{"compound": "ordered AlAs0.75P0.25", "space_group": "P-43m, cubic", "method": "MACE-MPA-0+D3(BJ) (machine-learned potential)", "bulk modulus B [GPa]": 93}